Computed values

According to DFT (r2SCAN), a neutral vacant oxygen site (VO) in BiMg<sub>2</sub>O<sub>4</sub> (space group Fd-3m) (O-rich) has a formation energy of 1.4 eV.
According to DFT (r2SCAN), a neutral O vacancy in Ba4SrSn5O15 (space group P4/mmm) (O-rich) has a formation energy of 4.1 eV.
According to r2SCAN+rVV10, a neutral vacant sulfur site (VS) in BaS<sub>3</sub> (space group P2<sub>1</sub>2<sub>1</sub>2) (S-rich) has a formation energy of 0.6 eV.
According to DFT (r2SCAN), a neutral vacant gadolinium site (VGd) in BaGd<sub>2</sub>MgO<sub>5</sub> (space group Immm) (Gd-rich) has a formation energy of 11.8 eV.
According to r2SCAN+rVV10, a neutral vacant mercury site (VHg) in Ag<sub>2</sub>HgSe<sub>2</sub>SnTe<sub>2</sub> (space group C2) (Hg-rich) has a formation energy of 0.9 eV.
At the DFT (r2SCAN) level, a neutral vacant nickel site (VNi) in GaNiSn (space group I4/mmm) (Ni-rich) shows a formation energy of 1.0 eV.
At the DFT (r2SCAN) level, a neutral vacant cadmium site (VCd) in ilmenite-type CdGeO<sub>3</sub> (Cd-rich) shows a formation energy of 5.6 eV.
According to DFT (r2SCAN), a neutral vacant nitrogen site (VN) in N<sub>6</sub>Sr<sub>5</sub>Ti<sub>2</sub> (space group C2/c) (N-rich) has a formation energy of 3.4 eV.
According to r2SCAN+D4, a neutral vacant selenium site (VSe) in GaSeSi (space group R-3m) (Se-rich) has a formation energy of 3.4 eV.
According to hybrid DFT (HSE06), a neutral vacant sulfur site (VS) in CdS<sub>4</sub>Zn<sub>3</sub> (space group P-43m) (S-rich) has a formation energy of 3.5 eV.
At the r2SCAN+rVV10 level, a neutral vacant tellurium site (VTe) in CdCsLaTe<sub>3</sub> (space group Cmcm) (Te-rich) shows a formation energy of 2.7 eV.
According to r2SCAN+rVV10, a neutral vacant selenium site (VSe) in GeSe<sub>2</sub>Sn (space group Pmc2<sub>1</sub>) (Se-rich) has a formation energy of 2.3 eV.
According to r2SCAN+U, a neutral vacant oxygen site (VO) in Ni<sub>11</sub>O<sub>13</sub>Zn<sub>2</sub> (space group Immm) (O-rich) has a formation energy of 4.6 eV.
At the r2SCAN+rVV10 level, a neutral vacant zinc site (VZn) in S<sub>4</sub>SeZn<sub>5</sub> (space group I-4m2) (Zn-rich) shows a formation energy of 4.0 eV.
At the DFT (r2SCAN) level, a neutral vacant oxygen site (VO) in KNaO<sub>3</sub>Ti (space group C2/c) (O-rich) shows a formation energy of 6.1 eV.
At the r2SCAN+rVV10 level, a neutral vacant silver site (VAg) in Ag<sub>2</sub>GaInTe<sub>4</sub> (space group I-4) (Ag-rich) shows a formation energy of 0.4 eV.
At the DFT (r2SCAN) level, a neutral N vacancy in Zr8C2N (space group C2/m) (N-rich) shows a formation energy of 4.2 eV.
According to DFT (r2SCAN), a neutral Ag vacancy in AgCuSe2 (space group P42/ncm) (Ag-rich) has a formation energy of -0.1 eV.
According to DFT (r2SCAN), a neutral vacant oxygen site (VO) in IrLa<sub>2</sub>O<sub>6</sub> (space group P2<sub>1</sub>/c) (O-rich) has a formation energy of 2.7 eV.
According to DFT (r2SCAN), a neutral vacant carbon site (Va<sub>C</sub>) in C<sub>4</sub>Ti<sub>2</sub>V<sub>3</sub> (space group C2/m) (C-rich) has a formation energy of 1.1 eV.
At the DFT (r2SCAN) level, a neutral vacant palladium site (VPd) in GeLa<sub>2</sub>Pd<sub>2</sub> (space group C2/c) (Pd-rich) shows a formation energy of 1.7 eV.
At the DFT (PBEsol) level, a neutral vacant indium site (VIn) in Heusler Au<sub>2</sub>CeIn (In-rich) shows a formation energy of 2.1 eV.
At the DFT (r2SCAN) level, a neutral vacant aluminum site (VAl) in Al<sub>4</sub>As<sub>5</sub>Ga (space group Imm2) (Al-rich) shows a formation energy of 4.5 eV.
According to DFT (r2SCAN), a neutral vacant cobalt site (VCo) in TiNiSi-type CoMnSi (Co-rich) has a formation energy of 1.8 eV.